First-principles data

We ran r2SCAN with HSE06 band edges on an O-on-Se antisite defect in ThOSe (thorium oxide selenide) [P4/nmm, #129] (at the defect's most favorable μ limit) and found that its E_form (E_F at midgap) is 1.75 eV. We ran hybrid DFT (HSE06) on the (001) surface of Ba2LaInSe4 [P2/m, #10] (half a layer of BaIn termination above 2 Se, from the bulk band edges) and found that its IP is 2.68 eV. We ran r2SCAN with HSE06 band edges on Y on Ga's site in perovskite YGaO3 [Pnma] and found that its emission FWHM at 300 K for electron capture in charge state +1 is 0.72 eV. We ran DFT (r2SCAN) on the (001) surface of tetragonal NbRu (half a layer of Ru termination above Nb) and found that its azimuthally averaged tensile surface stress is 4.1 N/m. We ran DFT (r2SCAN) on BaCu(SeO3)2 [Pmn21] and found that its magnetic moment is 0.10 μB per atom. We ran r2SCAN+rVV10 on Bi3S4 [R-3m, #166] and found that its relaxation strain of the exfoliated layer is -0.3 %, its stacking period per layer in the parent crystal is 12.12 Å and its minimum interlayer atom–atom distance is 3.61 Å. We ran DFT (r2SCAN) on the (100) surface of YNiAl4 [Cmcm, #63] (YNiAl4 termination above YNiAl4) and found that its shift of the outer Ni atoms toward the vacuum, relative to the slab midplane is -0.07 Å and its shift of the outer Y atoms toward the vacuum, relative to the slab midplane is 0.04 Å. When the (011) surface of BiMn(AsO4)2 [Imm2, #44] (Mn termination above 2 O) is calculated with DFT (r2SCAN), the work function is 6.87 eV.